First-principles data

We ran OFR2 on a neutral iron vacancy in CrFeCo2 (P4/mmm, #123) (32-atom cell) (remark: doubtful) and found that its mean density of states in a window of roughly ±0.4 eV centred on E_F is 0.915 states/eV per atom, its spin polarization near the Fermi level is -70.36 %, its M_tot per cell is 12.17 μ_B and its highest spin moment of any atom is 2.851 μ_B.
When Fe3Co2Pt (P-3m1, #164) is calculated with EAM (force field), the bulk modulus B is 229 GPa.
We ran r2SCAN on the (110) facet of Pd2AgGa (P4/mmm, #123) (4.1 Å film) and found that its surface energy is 1.2 J/m^2.
We ran r2SCAN+SOC on Y6Al2C (Fm-3m, #225) (remark: doubtful: it includes the strain energy of another functional's geometry) and found that its heat of formation is -0.4 eV/atom.
We ran PET-MAD-S 1.6 (machine-learned potential) on KLiCu2Br4 (I222, #23) and found that its heat of formation is -1.2 eV/atom.
We ran r2SCAN on the (100) facet of ScRu2Ga2 (P4/mbm, #127) (3.5 Å film) and found that its surface energy is 1.8 J/m^2.
We ran r2SCAN on SrMg2SnSi (I4mm, #107) and found that its unit cell dimension a is 4.632 Å, its lattice parameter c is 11.79 Å, its density ρ is 3.716 g cm⁻³, its mean nearest-neighbor separation is 2.875 Å and its min. internuclear distance is 2.681 Å.
When a sulfur substitutional in 3R graphite (carbon) (1 in 64) is calculated with r2SCAN (remark: doubtful: it includes the strain energy of another functional's geometry), the substitution energy E_sub is 4.0 eV.